Simulation summary

r²SCAN predicts that an In atom (bonded to 5 O; to 6 O without the defect; 2.24 Å from the defect) at an O vacancy (charge +2; the missing O was bonded to 4 In; nearest metals In at 1.8 Å, In at 2.2 Å, In at 2.2 Å, In at 2.8 Å and In at 3.6 Å) in amorphous In-Ga-Zn-O (In:Ga:Zn = 5:1:6) (remark: not checked against measurements; a learned potential made the glass; includes a lasting rearrangement of the glass; without the cell's charged background, about 0.2 eV higher per unit of positive charge; with the core hole its sign may differ) has an initial-state contribution to the In 1s binding energy shift from the average over In atoms in the defect-free film of 0.27 eV and an initial-state In 1s core-level binding energy shift relative to the same atom in the defect-free structure of 0.20 eV.
r²SCAN gives an In atom (bonded to 5 O; 3.89 Å from the defect) at an O vacancy (charge 0; the missing O was bonded to 1 In, 1 Ga and 2 Zn; nearest metals Ga at 1.6 Å, In at 1.7 Å, Zn at 2.4 Å, Zn at 2.5 Å and Zn at 3.5 Å) in amorphous In-Ga-Zn oxide (In:Ga:Zn = 4:1:1) (remark: not checked against measurements; a learned potential made the glass; with the core hole its sign may differ) an initial-state contribution to the In 1s binding energy shift from the average over In atoms in the defect-free film of -0.07 eV and an initial-state In 1s core-level binding energy shift relative to the same atom in the defect-free structure of 0.09 eV.